First-principles data

Compound & Case & Theory & Average number of bonds anchoring the adsorbate to the surface [per molecule] & Mean bonding distance between oxygen in the molecule and copper in the surface [Å] \\
\hline
adsorbate-free Cu(100) surface & ordered monolayer of the carboxylic acid C7H6O2 (R-COOH → RCOO* + ½ H2, R = phenyl), molecules packed at 3.94 per nm², 2 to a cell & rev-vdW-DF2 & 3 & 2.07 \\